At the PBEsol level, Al3BN4 (space group Cm) (remark: doubtful: the cell and its end members may not have kept one structure) shows an energy of mixing from AlN and BN in the P63mc structure of 233.4 meV/atom.